DFT results

Task: estimate the r2SCAN result for the monoclinic InGa<sub>2</sub>AsSb<sub>2</sub> (010) surface (Cm) (8.6 Å film).
Answer: electron affinity (EA) 3.84 eV

Task: estimate the r2SCAN result for the monoclinic CoCr<sub>2</sub>Se<sub>4</sub> (110) surface (C2/m) (3.4 Å film).
Answer: average nearest-neighbor distance ⟨d<sub>NN</sub>⟩ 2.400 angstrom, film thickness (nucleus to nucleus) 2.377 angstrom and shortest nearest-neighbor distance 2.397 angstrom

Q: What does PBEsol give for Sr2CuO2ClBr (I4mm)?
A: The mean density of states in a window of roughly ±0.4 eV centred on E<sub>F</sub> is 0.136 states/eV per atom.

Q: What does r2SCAN+SOC give for the hexagonal HfZr<sub>2</sub> (10-10) surface (P6/mmm) (8.6 Å film)?
A: The work function Φ is 3.22 eV.

Q: What does HSE06 give for triclinic Cd<sub>3</sub>Ga<sub>2</sub>HfO<sub>8</sub> (P1)?
A: The calculated max. energy gap near E<sub>F</sub> is 2.697 eV and the calculated E<sub>gap</sub> (HOMO-LUMO) is 2.697 eV.

Task: estimate the PET-OMat-S (machine-learned potential) result for the rhombohedral Ag<sub>4</sub>CuS<sub>2</sub> (0001) surface (R-3m) (14.2 Å film).
Answer: surface formation energy 0.10 J m-2

Task: estimate the PBEsol result for the monoclinic Hf<sub>2</sub>PdSi<sub>2</sub> (100) surface (C2/m) (13.4 Å film).
Answer: surface formation energy 2.28 J m-2

Q: What does HSE06 give for neutral La on the Ga site (LaGa) (4-fold site) in tetragonal ordered LaNi<sub>2</sub>In<sub>0.5</sub>Ga<sub>1.5</sub> (P-4m2) (30-atom cell)?
A: The mean density of states in a window of roughly ±0.4 eV centred on E<sub>F</sub> is 0.550 states/eV per atom.

Task: estimate the PBEsol result for the monoclinic BaScCuSe<sub>3</sub> (010) surface (P2<sub>1</sub>/m) (6.0 Å film).
Answer: surface formation energy 0.72 J m-2

Task: estimate the PBEsol result for a thin film exposing the (10-10) face of SrAl (about 12 Å thick).
Answer: calculated E<sub>gap</sub> 0.00 eV

Task: estimate the LDA result for the trigonal Ta<sub>10</sub>Ge<sub>7</sub> (10-11) surface (P-31m) (8.4 Å film).
Answer: mean density of states in a window of roughly ±0.2 eV centred on E<sub>F</sub> 0.543 states/eV per atom

Q: What does PBEsol give for the monoclinic Na<sub>2</sub>Cu<sub>2</sub>ZrS<sub>4</sub> (001) surface (C2/m) (19.5 Å film)?
A: The calculated E<sub>gap</sub> is 0.00 eV.

Q: What does rev-vdW-DF2 give for neutral Pt on the Ag site (PtAg) in trigonal Pt<sub>2</sub>AgS<sub>3</sub> (P-3m1) (36-atom cell, from the pure elements) (remark: doubtful: it includes the strain energy of another functional's geometry)?
A: The formation enthalpy is 1.18 eV.

Q: What does HSE12s give for the (110) surface of HfZr3VN5 (I4mm) (4.5 Å film) (remark: not the ground state; doubtful: this k-mesh is coarse for a metal)?
A: The work function Φ is 2.40 eV.

Q: What does LDA give for the hexagonal Ru<sub>5</sub>Pt (11-20) surface (P-6m2) (6.8 Å film)?
A: The mean density of states in a window of roughly ±0.2 eV centred on E<sub>F</sub> is 1.343 states/eV per atom.

Task: estimate the HISS result for In3Ga2AlSb6 (P2).
Answer: calculated max. energy gap near E<sub>F</sub> 0.873 eV and calculated E<sub>gap</sub> (HOMO-LUMO) 0.873 eV

Task: estimate the HSE06 result for the (100) surface of Ti3Sb (I4/mcm) (10.4 Å film).
Answer: mean density of states in a window of roughly ±0.2 eV centred on E<sub>F</sub> 0.917 states/eV per atom

Q: What does HSE06 give for a neutral Al monovacancy (VAl) (site 2 of 10) in trigonal AgAl<sub>5</sub> (P3m1) (48-atom cell, Al-rich) (remark: doubtful: it includes the strain energy of another functional's geometry)?
A: The formation enthalpy is 0.37 eV.

Task: estimate the HLE17 result for a neutral S vacancy (site 4 of 4) in Cu4MnSi2S7 (P1) (28-atom cell).
Answer: net spin magnetization integrated over the cell 9.991 Bohr magnetons and largest atomic spin magnetic moment 4.499 Bohr magnetons

Task: estimate the r2SCAN+SOC result for Cu2CdSnS2Se2 (C2).
Answer: calculated max. energy gap near E<sub>F</sub> 0.430 eV and calculated E<sub>gap</sub> (HOMO-LUMO) 0.120 eV

Task: estimate the HSE06 result for Ir on the Co site (IrCo) in tetragonal CoPt<sub>3</sub> (I4/mmm) (1 in 8) (remark: doubtful).
Answer: ΔE<sub>sub</sub> 0.88 eV

Task: estimate the PBEsol result for Cl substituting for P in chalcopyrite CdGeP2 (I-42d) (1 in 16).
Answer: ΔE<sub>sub</sub> 0.19 eV

Q: What does TM give for Sn on the Al site (SnAl) (site 5 of 6) in monoclinic Al<sub>3</sub>P<sub>2</sub>As (Pm) (1 in 12)?
A: The calculated max. energy gap near E<sub>F</sub> is 1.329 eV and the calculated E<sub>gap</sub> (HOMO-LUMO) is 0.000 eV.

Q: What does r2SCAN+rVV10 give for a (101̄0)-oriented Cs₂I₆Th surface (P3̄m1) (7.2 Å slab)?
A: The ionization potential is 5.77 eV.

Q: What does r2SCAN-L give for stannite-type Cu<sub>2</sub>HgGeS<sub>4</sub>?
A: The calculated E<sub>gap</sub> (HOMO-LUMO) is 0.186 eV.

Q: What does PET-OMAD-S+D3(BJ) (machine-learned potential) give for a neutral As monovacancy (VAs) (next to 3 Ga and 1 In) in monoclinic In<sub>6</sub>GaAs<sub>2</sub>Sb<sub>5</sub> (Cm) (42-atom cell, from the pure elements)?
A: The formation enthalpy is 1.73 eV.

Task: estimate the r2SCAN result for P on the Te site (PTe) (site 2 of 2) in hexagonal RbTe (P-62m) (1 in 18).
Answer: lattice constant a 10.05 angstrom and average distance from the impurity site to its closest neighbour 2.382 angstrom

Q: What does HSE06 give for monoclinic LiH<sub>3</sub>Se<sub>2</sub>O<sub>6</sub> (Pc)?
A: The lattice constant a is 5.489 angstrom, the cell parameter along the b axis is 8.475 angstrom and the cell length c is 7.119 angstrom.

Task: estimate the HSE06 result for a thin film exposing the (001) face of europium orthovanadate (about 11 Å thick).
Answer: calculated E<sub>gap</sub> 2.78 eV

Q: What does r2SCAN give for Al substituting for Sn in ScPdCuSn (F-43m) (1 in 8)?
A: The mean density of states in a window of roughly ±0.4 eV centred on E<sub>F</sub> is 0.367 states/eV per atom.

Task: estimate the optB88-vdW result for potassium substituting for titanium in antiferrodistortive SrTiO₃ (1/8 substitution).
Answer: net spin magnetization integrated over the cell 2.997 Bohr magnetons and largest atomic spin magnetic moment 0.357 Bohr magnetons

Q: What does OFR2 give for the rhombohedral V<sub>3</sub>N<sub>2</sub> (0001) surface (R-3c) (9.4 Å film)?
A: The mean density of states in a window of roughly ±0.2 eV centred on E<sub>F</sub> is 0.788 states/eV per atom.